Computed values

Q: What does B2GP-PLYP-D3(BJ)//ωB97X-D3(BJ) give for the splitting of a free GeH₃Br molecule into neutral GeH₂Br and H fragments (remark: not checked against measurements)?
A: The D_0 is 3.42 eV.

Q: What does CCSD(T)//ωB97X-D3(BJ) give for the dissociation of gaseous HfF(OH)₂ into HfF(OH) and OH (remark: not checked against measurements)?
A: The D_0 is 5.36 eV.

Q: What does r²SCAN-D4//ωB97X-D3(BJ) give for the gas-phase dissociation InMe(dmp) → InMe + dmp (dmp: 3-dimethylaminopropyl) (remark: not checked against measurements)?
A: The D_0 is 1.49 eV.

Task: estimate the B2GP-PLYP-D3(BJ)//ωB97X-D3(BJ) result for the gas-phase dissociation AlH3(SMe2) → AlH2(SMe2) + H (remark: not checked against measurements).
Answer: D_0 3.59 eV

Task: estimate the PBE0-D3(BJ)//ωB97X-D3(BJ) result for the splitting of a free Hf(SiH₃)Cl₃ molecule into neutral Hf(SiH₃)Cl₂ and Cl fragments (remark: not checked against measurements).
Answer: D_0 5.39 eV

Q: What does ωB97M-V//ωB97X-D3(BJ) give for the splitting of a free CHFCl₂ molecule into neutral CHCl₂ and F fragments (remark: not checked against measurements)?
A: The D_0 is 4.65 eV.

Task: estimate the B2GP-PLYP-D3(BJ)//ωB97X-D3(BJ) result for the splitting of a free CF₃ molecule into neutral CF₂ and F fragments (remark: not checked against measurements).
Answer: D_0 3.67 eV

Task: estimate the PBE0-D3(BJ)//ωB97X-D3(BJ) result for the dissociation of gaseous Ge(SH)₂ into Ge(SH) and SH (remark: not checked against measurements).
Answer: D_0 3.27 eV

Task: estimate the B2GP-PLYP-D3(BJ)//ωB97X-D3(BJ) result for the splitting of a free AlH(NH₃) molecule into neutral Al(NH₃) and H fragments (remark: not checked against measurements; a structure keeps a stray imaginary mode).
Answer: D_0 2.99 eV

Task: estimate the B2GP-PLYP-D3(BJ)//ωB97X-D3(BJ) result for the gas-phase dissociation Mg(vinyl)Cl → MgCl + C2H3 (remark: not checked against measurements).
Answer: D_0 3.00 eV

Q: What does r²SCAN-D4//ωB97X-D3(BJ) give for the splitting of a free SiF(OH)₃ molecule into neutral Si(OH)₃ and F fragments (remark: not checked against measurements)?
A: The D_0 is 6.85 eV.

Task: estimate the ωB97M-V//ωB97X-D3(BJ) result for the gas-phase dissociation ScCl3(SMe2) → ScCl3 + Me2S (remark: not checked against measurements).
Answer: D_0 1.33 eV